First-principles data

At the r²SCAN molecular dynamics level, a recoiling Sb atom in GaSb (space group F-43m) (bonded to 4 Ga, 144-atom cell at 0 K, kicked along [0.75 0.4 1], 54° from pointing at a bonded neighbour, on a line that passes 1.4 Å from the Sb atom 4.1 Å ahead) (remark: not checked against measurements; from the kinematics of one head-on collision with a free atom) shows a lowest H ion impact energy that can deliver the threshold recoil for any residual damage of 384 eV, a lowest He ion impact energy that can deliver the threshold recoil for any residual damage of 101 eV, a lowest B ion impact energy that can deliver the threshold recoil for any residual damage of 41.7 eV, a lowest F ion impact energy that can deliver the threshold recoil for any residual damage of 26.8 eV, a lowest Ar ion impact energy that can deliver the threshold recoil for any residual damage of 16.8 eV and a lowest As ion impact energy that can deliver the threshold recoil for any residual damage of 13.3 eV.
At the r²SCAN molecular dynamics level, a primary knock-on nitrogen atom in Si2N2O (sinoite structure with c < b < a, coordination 3 Si, 200-atom supercell at 0 K, recoil ≈3° away from [001], 63° from the nearest bond vector, path missing the N atom 4.8 Å ahead by 0.2 Å) (remark: this method missed its lab check in oxides; from the kinematics of one head-on collision with a free atom) shows a lowest H ion impact energy that can deliver the threshold recoil for any residual damage of 236 eV, a lowest He ion impact energy that can deliver the threshold recoil for any residual damage of 85.3 eV, a lowest B ion impact energy that can deliver the threshold recoil for any residual damage of 60.0 eV, a lowest F ion impact energy that can deliver the threshold recoil for any residual damage of 60.4 eV, a lowest Ar ion impact energy that can deliver the threshold recoil for any residual damage of 76.7 eV and a lowest As ion impact energy that can deliver the threshold recoil for any residual damage of 111 eV.
At the r²SCAN molecular dynamics level, a recoiling W atom in WSe2 (2H polytype, bonded to 6 Se, 150-atom cell at 0 K, at r2SCAN+rVV10's lattice, kicked along [-0.32 1 -0.68 -0.47], 16° from pointing at a bonded neighbour, on a line that passes 0.7 Å from the Se atom 2.4 Å ahead) (remark: not checked against measurements; the damage lies in a narrow window, as a stronger kick left none; from the kinematics of one head-on collision with a free atom) shows a lowest H ion impact energy that can deliver the threshold recoil for any residual damage of 1310 eV, a lowest He ion impact energy that can deliver the threshold recoil for any residual damage of 340 eV, a lowest B ion impact energy that can deliver the threshold recoil for any residual damage of 135 eV, a lowest F ion impact energy that can deliver the threshold recoil for any residual damage of 83.6 eV, a lowest Ar ion impact energy that can deliver the threshold recoil for any residual damage of 48.4 eV and a lowest As ion impact energy that can deliver the threshold recoil for any residual damage of 34.5 eV.